Calculated properties

When a pair made of Si at the Zr position and the O vacancy in baddeleyite (O<sub>2</sub>Zr) (charge +1, spin 1/2, on the O site with 3 Zr at a mean 2.09 Å, about C1 symmetry, nucleus: O with 4 Zr at 2.12 to 2.34 Å, 2.12 Å from the atom with the most spin) is calculated with r²SCAN on HSE06 geometries (remark: this charge is never the stable one; in a test radical the isotropic part was over 25% off the all-electron value), the ¹⁷O isotropic hyperfine coupling constant is -9.75 MHz and the uniaxial hyperfine constant b of the oxygen-17 nucleus (A∥ = a + 2b) is -1.79 MHz.
We ran HISS on an O vacancy near the interface of amorphous SiO2 on amorphous InGaZnO4 (model 2) (0.5 Å into the amorphous InGaZnO4 from interface 1) (remark: one site in one model; a metastable level in HSE06; the glass itself may hold the carrier; includes a wider rearrangement of the stack; the carrier is trapped on other atoms nearby; the same calculation in HSE06 missed its lab check) and found that its (-1/-2) charge transition level above the VBM of amorphous InGaZnO<sub>4</sub> is 3.14 eV.
When Sc at the Nb position in trigonal NNb<sub>2</sub> (P-31m, No. 162) is calculated with optB86b-vdW on r²SCAN geometries (remark: not checked against measurements), the solution energy of Sc relative to bulk Sc and bulk Nb is -0.70 eV.
We ran r²SCAN+rVV10 on a short-circuited RuO<sub>2</sub>(101)/AlN(0001)/RuO<sub>2</sub>(101) capacitor with a wurtzite film and O-terminated electrodes (8 cation planes thick, rutile RuO2 strained to fit the film, single domain, polarized from bottom to top, with one N vacancy in the outermost layer at the bottom interface, one per 50 Å², neutral cell, planes counted from the interface that the polarization points away from) (remark: not checked against measurements; an electrode reconstructed; the defect may be spread over several sites) and found that its layer-averaged cation Bader charge (cation layer 1) is 2.42 e, its layer-averaged cation Bader charge (cation layer 2) is 2.40 e, its layer-averaged cation Bader charge (cation layer 3) is 2.40 e, its layer-averaged cation Bader charge (cation layer 4) is 2.40 e, its layer-averaged cation Bader charge (cation layer 5) is 2.40 e and its layer-averaged cation Bader charge (cation layer 6) is 2.40 e.
We ran DFT-PBEsol on the band of the O-H stretch of hydrogen-bonded OH bonded to Si (one mode per cell) at the reacting site after the step O-H* + HfCp(NMe2)3 → O-Hf(NMe2)3* + CpH on alpha-cristobalite SiO<sub>2</sub> (101) surface carrying 4.9 × 10¹⁴ single silanols/cm² (cell covering 1.6 square nanometres) (remark: the product may have lower forms) and found that its average interatomic distance in the bonds that stretch is 1.076 Å.
We ran DFT-HSE06 on Cl on O's site next to F on O's site in α-Al2O3 (R-3c) (charge -1, spin 1/2, about C1 symmetry, nucleus: Al with 5 O at 1.83 to 2.23 Å, 2.44 Å from the atom with the most spin) (remark: this charge is never the stable one) and found that its ²⁷Al quadrupolar coupling constant is -15.3 MHz, its asymmetry parameter η is 0.32, its Voronoi spin population of the atom is 0.252 electrons, its s-orbital spin population in the atom's PAW sphere is 0.084 electrons, its p-projected spin magnetization within the atom's PAW sphere is 0.065 electrons and its d-orbital spin population in the atom's PAW sphere is 0.013 electrons.
We ran ωB97M-V with measured sublimation enthalpies on the reaction Pt(acac)2(g) + 3/2 SiH(CH3)3(g) → Pt(s) + 3/2 SiH3OC(CH3)(CHC(CH3)(O))(g) + 1/2 CH3C(CH2)OH(g) + 5/2 C2H4(g) + 1/2 HCHO(g) (acac: acetylacetonate) (remark: this method missed its lab check) and found that its reaction enthalpy at 298 K is 2.44 eV.
We ran PBEsol ΔSCF on r²SCAN+rVV10 geometries on a surface Hf atom (bonded to 6 O, and to Cl of the adsorbate; 1.9 Å below the adsorbate-free surface's top heavy atom; one of 2 alike) beside intact adsorbed PCl3 on hydroxylated monoclinic HfO2(-111), with 2.3 terminal OH and 2.3 bridging OH per nm² (coverage 0.76 per nm²) (remark: its lab check passed, but had no case like this; its calibration, in a metal, may not carry over; at best metastable, as a reacted form is lower; less sure for a transition metal in a compound) and found that its Hf 4f7/2 BE (vs. E<sub>vac</sub> of the adsorbate-free surface, one-point calibration to experiment) is 21.12 eV.